Computed values

rev-vdW-DF2 gives SiH(CH3)3 adsorbed on Mo(110) with a precoverage of 4.5 N(CH3)2 nm⁻² (1.12 nm² cell) (remark: this method missed its lab check on clean surfaces) an adsorption energy E_ads (negative = bound) of -0.34 eV.

rev-vdW-DF2 predicts that subsurface interstitial P under the stepped Rh(211) surface (1.4 P atoms/nm², most stable site 2.15 to 4.3 Å deep) (remark: a host atom moved far off its site; metastable, as a structure with a displaced host atom lies lower) has a smallest of the three phosphorus vibration frequencies in the rigid-lattice approximation of 244 cm^-1, a P vibrational frequency (second highest of three modes, frozen lattice) of 294 cm^-1 and a ν_max(P) (highest of 3 modes, fixed host) of 460 cm^-1.

PBE0-D3(BJ)/SMD//B3LYP-D4 with 12 explicit outer waters predicts that the aqueous equilibrium [As(C2H4NO2)(OH)5]⁻ + C2H5NO2 ⇌ [AsO(C2H4NO2)2(OH)2]⁻ + 2 H2O (ligand, in any protonation state: glycinate) (remark: not checked against measurements, and ωB97M-V/SMD's mean absolute error on binding constants is 2.5 log units) has a log K_eq at 25 °C of -4.8.

r²SCAN+rVV10 predicts that the band of the Al-Cl stretch of Cl bonded to Al and Mo (the higher in wavenumber of 2 such; 2 modes per cell) at the reacting site after the step MoCl4* → MoCl3* + Cl* (earlier: MoCl5 dissociates at its bond to Cl) on bare aluminum (111) substrate (1.1 nm² cell) (remark: the product may have lower forms) has a mean bond distance of the stretching bonds of 2.196 Å and a Cartesian force constant of the bonded pair projected onto the bond axis of 9.0 eV/Å².

HSE06-D3(BJ)//r²SCAN+rVV10 predicts that the reaction Al(CH3)2* + H* → AlCH3* + CH4(g) (elimination from an adsorbed fragment; the group's CH3 leaves with the other site's H) at two bonded surface atoms (Ga-H and N-Al(CH3)2) on otherwise clean GaN(10-10) (1.32 nm² cell) (remark: not checked against measurements; the surface rearranged as it relaxed) has a barrier height with respect to the start of the path of 2.33 eV and an activation energy of the reverse reaction starting from the adsorbed products of 1.25 eV.

TASK on r²SCAN+rVV10 geometries predicts that Re-substituted 2H-MoS2 (P63/mmc, 3.12% of Mo replaced, N_Re = 5.8×10²⁰ cm⁻³) (bulk layered crystal, periodic array of neutral dopants, at the undoped r2SCAN+rVV10 lattice, no spin-orbit coupling) (remark: the same calculation in HSE06 missed its lab check) has a Drude effective mass of the dopant-free host with as many conduction electrons, modelled with rigid bands of 0.734 m₀ and an unscreened free-carrier plasma energy from rigid filling of the undoped host's conduction bands to the same electron concentration of 1.04 eV.

ωB97M-V//r²SCAN+rVV10 predicts that GaEt3 adsorbed on bare AlN(10-10) (coverage 1.08 per nm², intact) (remark: not checked against measurements; at best metastable, as a reacted form is lower in r2SCAN+rVV10) has an adsorption energy (negative if bound) of -2.91 eV.

LAK on r²SCAN geometries predicts that an O atom (bonded to 3 In; 2.98 Å from the defect) at interstitial H (charge -1; as a hydroxyl; nearest metals In at 2.5 Å, In at 2.5 Å, In at 2.5 Å, Ga at 2.9 Å and Ga at 3.1 Å) in a-InGaO (In:Ga = 1:2) (remark: such values missed their lab check; a learned potential made the glass; metals trap two of the electrons, and in HSE06 such forms are almost never as stable as charge +1; includes a lasting rearrangement of the glass) has a C_Q (e²qQ/h) of ¹⁷O of 4.60 MHz.

r²SCAN on HSE06 geometries gives P on Si's site next to a vacancy of Si in HfSiO4 [I41/amd] (charge 0, spin 1/2, about C1 symmetry, nucleus: O with 1 O at 1.31 Å, part of the defect and with the most spin) (remark: in a test radical the isotropic part was over 25% off the all-electron value) an isotropic ¹⁷O hyperfine constant A_iso of -97.8 MHz and a ¹⁷O dipolar hyperfine coupling T (A∥ = a_iso + 2T) of -114 MHz.

HSE06 (relaxed in HSE06) gives an O vacancy filled by one H in amorphous In-Hf-Zn oxide, In:Hf:Zn atomic ratio 3:1:2 (Fermi level at the conduction band minimum, against ½O2 and ½H2) (remark: a learned potential made the glass; not checked against measurements) a std. dev. of formation energy over sites, q = +1 of 0.27 eV.

r²SCAN+rVV10 on rev-vdW-DF2 geometries gives an ordered monolayer of the phosphonic acid C6H6F9O3P (R-PO(OH)2 → RPO3H* + ½ H2, R = 1H,1H,2H,2H-perfluorohexyl) on bare Ta(110) (3.72 molecules per nm², 2 per cell) (remark: not checked against measurements) a monolayer formation energy per molecule from the uncoated substrate and the vapor (negative values favorable) of -3.80 eV and a bare-surface work function Φ_0 of 5.01 eV.

ωB97M-V/SMD//B3LYP-D4 with no outer waters gives aqueous-phase [Hf(C2H3O2)2(OH)3(H2O)]− (pentagonal bipyramidal, singlet, ligand bound by 3 carboxyl O; ligand, in any protonation state: acetate) an E_HOMO of -10.304 eV, an E_LUMO (possibly a diffuse state) of 0.814 eV, a ΔE_solv (continuum model) of -304.0 kJ/mol and a magnitude of the dipole moment with the center of mass as origin of 6.58 D.

PBEsol on rescaled r²SCAN geometries predicts that cleavage through a sheet of Os on Ru sites in the (0001) plane of Ru [P63/mmc] (3.95 Os per nm² or 1 per 4 primitive cells of the plane, neutral cell, cut between atomic planes 2.13 Å apart) (remark: the same calculation in r2SCAN missed its lab check) has a change in relaxed ideal work of fracture per Os atom (energy at the new surface minus that in the bulk, negative if embrittling) of 0.12 eV and a relaxed (W_sep − W_sep,pure)/W_sep,pure of 1.3 %.

RPBE//r²SCAN+rVV10 gives the reaction Al* + 3 F* + 2 Hacnac(g) → AlF(acnac)2(g) + 2 HF(g) (acnac = 4-iminopent-2-en-2-olate) at the added Al atom (originally bonded to 5 F) on α-AlF3(01-12) with a single AlF3 ad-unit (1.92 nm² cell) (remark: r2SCAN+rVV10 missed its lab check on which materials etch) a ΔE_overall per atom removed of 1.51 eV.

binary-encounter-Bethe (BEB) theory on G0W0 levels//ωB97X-D3(BJ) gives gaseous AsH(iPr) (name: hydrido(isopropyl)arsenic) (remark: not checked against measurements) a k_iz (Maxwellian, T_e = 2 eV) of 5.2e-16 m³/s, a k_iz (Maxwellian, T_e = 3 eV) of 3.7e-15 m³/s, a k_iz (Maxwellian, T_e = 5 eV) of 2.2e-14 m³/s and a k_iz (Maxwellian, T_e = 10 eV) of 1e-13 m³/s.

hybrid DFT (HSE06) gives titanium replacing hafnium paired with lutetium replacing hafnium in monoclinic hafnium(IV) oxide (charge +1, spin 1, about C1 symmetry, nucleus: O with 3 Hf at 2.03 to 2.16 Å, 4.04 Å from the atom with the most spin) a p-projected spin magnetization within the atom's PAW sphere of 0.064 electrons.

optB88-vdW//rev-vdW-DF2 predicts that TiF4* + Si* → SiF* + TiF3* on Ti5Si3(0001) (mixed Si/Ti termination) (remark: the same calculation in rev-vdW-DF2 missed its lab check; the program warned about an electronic state; a lower path, on which other bonds change too, may exist) has a transition-state energy relative to the separately adsorbed reactants of 1.43 eV.

PBEsol ΔSCF on r²SCAN+rVV10 geometries predicts that a surface Si atom (bonded to 3 Si, and to C of the adsorbate; 0.3 Å below the adsorbate-free surface's top heavy atom; one of 2 alike) beside intact adsorbed phenol on p(2×2) asymmetric-dimer reconstruction of clean Si(100) (coverage 0.85 per nm²) has a Si 2p3/2 binding energy (referenced to the vacuum level of the adsorbate-free surface, calibrated to one measured line) of 104.36 eV and a Si 2p3/2 binding energy shift relative to the substrate peak of 0.02 eV.

rev-vdW-DF2 gives the transition state for fluorine diffusion into stepped iridium(211) (the most weakly bound atom of an adsorbed layer of 9.6 F atoms/nm² (7 per cell), with the others left on the surface, between its most stable site up to 2.15 Å deep and that 2.15 to 4.3 Å deep) (remark: the saddle leads to a state with a displaced host atom) a F vibrational frequency (lower of two transverse modes, frozen lattice) of 338 cm^-1 and a F vibrational frequency (higher of two transverse modes, frozen lattice) of 378 cm^-1.

TASK on r²SCAN geometries gives 4H-SiC (P63mc) doped with sulfur to 1.3×10²¹ cm⁻³ (2.78% of the silicon sites) (periodic array of neutral dopants, site beside 4 C (hexagonal), at the undoped r2SCAN lattice, site symmetry m, no spin-orbit coupling) (remark: not checked against measurements; another form is close in energy, and other methods may prefer it) a valence-band shift ΔE_v relative to the undoped crystal, aligned at the host cores of 0.054 eV, a retained spectral weight at the valence band maximum (VBM) of 82 % and a S contribution to the valence band maximum of 5.2 %.

DFT (r2SCAN) gives an O vacancy in the interfacial region of orthorhombic Hf0.5Zr0.5O2(100) on amorphous Al2O3 (2.1 Å into the orthorhombic Hf0.5Zr0.5O2 from interface 1, at a site bonded to 2 Hf + 1 Zr) (remark: one site in one model; a metastable level in HSE06; the same calculation in HSE06 missed its lab check) a CTL (-1/-2) relative to the o-Hf0.5Zr0.5O2 VBM of 4.37 eV.

r²SCAN on HSE06 geometries gives a fluorine interstitial paired with beryllium replacing silicon in 4H-carborundum [No. 186] (4H polytype, charge 0, spin 1/2, on the hexagonal site of Si, about Cs symmetry, nucleus: F with 1 C at 1.48 Å and 1 Be at 1.52 Å, part of the defect, 2.29 Å from the atom with the most spin) (remark: in a test radical the isotropic part was over 25% off the all-electron value) an isotropic ¹⁹F hyperfine coupling constant of 469 MHz and a ¹⁹F dipolar hyperfine coupling T (A∥ = A_iso + 2T) of 35.4 MHz.

TASK on r²SCAN+rVV10 geometries gives (0001)-oriented wurtzite Al0.67Sc0.33N sandwiched between bottom Mo(110) and top W(110) in short circuit (8 cation planes thick, ordered alloy with zigzag chains of the rarer cation, bcc Mo and bcc W strained to fit the film, abrupt single-domain model, at the top electrode) (remark: the same calculation in r2SCAN+rVV10 missed its lab check; includes any change in the interface's bonding) a Φ_n(P away from electrode) − Φ_n(P toward electrode) of -0.59 eV.

ωB97M-V/SMD//B3LYP-D4 gives the oxidation of the Ge-Si bond in the SiGe cluster model GeH2F-SiH3 by aqueous peracetic acid (3 further explicit waters, etchant at 1 mol/L, multistep oxidation) (remark: this method missed its lab check) a Gibbs free energy of the reactant complex relative to the separated reactants at 25 °C of 21.2 kJ/mol, a Gibbs free energy of the first transition state (Si-O bond formation) relative to the separated reactants at 25 °C of 87.6 kJ/mol, a Gibbs free energy of the intermediate (bond intact) relative to the separated reactants at 25 °C of 74.9 kJ/mol, a Gibbs energy of the second transition state relative to the separated reactants (Ge-O forms, Ge-Si breaks, O-O breaks and H transfer, 25 °C) of 91.7 kJ/mol and a relative free energy of the product complex (PC) at 25 °C, with the sum of the isolated reactants set to zero of -429.2 kJ/mol.